Calculated properties

compound  space group  system  theory  remark  result
the gas-phase reaction AuCl(PMe3) → AuCl + PMe3  -  -  ωB97M-V//PBE0-D3(BJ) in PySCF  this method missed its lab check  bond dissociation enthalpy at 298 K 275.8 kJ/mol
Hf0.5Zr0.5O2 with the monoclinic P21/c structure, Ca acceptors on 9.38% of the cation sublattice, O-site vacancies (4.69%) providing charge compensation  -  fully relaxed, single Zr15Hf14Ca3O61 SQS  HSE06  not checked against measurements  mean optical permittivity 4.21
ruthenium monoaluminide (RuAl)  Pm-3m, #221  randomly distributed Ru vacancies, 11.8 defects per 100 lattice sites, i.e. 24% of the Ru sublattice  LDA on PBEsol geometries  -  density of states at the Fermi level 0.67 states/(eV atom)
α-quartz SiO2  P3221  N on O's site, net spin 1 μB at charge 0 and 0 μB at charge -1  r2SCAN + one-dimensional multiphonon theory with HSE06 coupling  other routes probably dominate; such values missed their lab check badly, and real capture can be far faster  direct multiphonon capture cross-section at 300 K (electron capture at charge 0) 2.8e-23 cm²
amorphous InGaZnO4  -  Zn atom (neighbours O at 2.02 and 2.09 Å; H at 1.63 and 1.70 Å; nearest metal Ga at 3.08 Å; 1.54 Å from the defect) at an O vacancy holding two H (charge 0; as two H on metals; the missing O was bonded to 1 Ga and 2 Zn; nearest metals Zn at 1.5 Å, Zn at 2.7 Å, Zn at 2.8 Å, Zn at 3.5 Å and Ga at 3.5 Å)  LAK ΔSCF on r2SCAN geometries  not checked against measurements; a learned potential made the glass; the structure isn't a minimum in HSE06; includes a lasting rearrangement of the glass  core-level Zn 2p binding-energy shift (relative to its element's mean in the defect-free film) 0.45 eV
amorphous HfO2 with 6.7 OH per nm²  -  reaction O-H* + Hf(NMe2)4 → O-Hf(NMe2)3* + HNMe2 (Hf(NMe2)4 = tetrakis(dimethylamido)hafnium) at a full inhibitor layer of hexamethyldisilazane (bound by SiMe3(NHSiMe3) + H* → SiC3H9* + SiC3H11N; 2.5 per nm²), less one molecule per cell,, 1.19 nm² cell  optB88-vdW//r2SCAN+rVV10  not checked against measurements; one patch of a glass that a learned potential made  reaction energy (from the separated reactants to the adsorbed products) -1.58 eV
EI fragmentation of gaseous Al(O2CH) to Al⁺ (Al(O2CH) + e⁻ → Al⁺ + O2CH + 2e⁻)  -  -  CCSD(T)//ωB97X-D3(BJ)  not checked against measurements  thermochemical threshold energy at 0 K 11.48 eV
hydroxylated wz-ZnO(0001) (5.6 μ-OH nm⁻²)  -  surface O atom (bonded to H and Zn, and to In of the adsorbate; donating an H bond to O; 0.6 Å above the adsorbate-free surface's top heavy atom; one of 2 alike) beside reacted InMe3 (split into C2H6In (on O) and CH3 (on Zn)), 0.92 nm⁻² coverage  r2SCAN+rVV10  the slab has an unscreened polarization field; other products may be lower  bond length O-H 0.97 Å; bond length O-Zn 1.95 Å; bond length O-In (to the adsorbate) 2.15 Å; hydrogen-bond length from H to its acceptor (donated to O) 2.09 Å
Ge(OH)3-NH2 + H3PO4 reaction in water (Ge–N cleavage, cluster model of an oxidized Ge nitride surface)  -  1 M etchant, 3 more waters treated explicitly, associative channel  ωB97M-V/C-PCM//B3LYP-D4  this method missed its lab check  Gibbs energy of the reactant complex relative to the separated reactants (25 °C) 1.5 kJ/mol; Gibbs energy of the first transition state relative to the separated reactants (Ge-O forms, 25 °C) 6.2 kJ/mol; Gibbs energy of the intermediate relative to the separated reactants (adduct, 25 °C) -43.8 kJ/mol; Gibbs energy of the second transition state relative to the separated reactants (Ge-N breaks, 25 °C) -6.5 kJ/mol; Gibbs energy of the product complex relative to the separated reactants (25 °C) -46.2 kJ/mol
tantalum heminitride (Ta2N)  P-3m1, #164  randomly distributed N vacancies, 12.1 defects per 100 lattice sites, i.e. 36% of the N sublattice  PBEsol  a cell changed shape, which a film might not allow  shortest distance from N to the nearest N 2.91 Å; shortest distance from N to the nearest Ta 2.04 Å; shortest distance from Ta to the nearest Ta 2.68 Å
Ge at the (10-11)[1-210] symmetric tilt grain boundary in hcp Ru  -  one solute atom per 0.66 nm²  RPBE  only its sign in r2SCAN was checked against measurements  Rice-Wang change in the work of separation per solute atom (negative if embrittling) (solute left where the cleavage finds it) -1.19 eV
gaseous Nb(OH)4  -  name: tetrahydroxoniobium  ωB97M-V without VV10//ωB97X-D3(BJ)  not checked against measurements  mean static electronic polarizability 8.93 Å³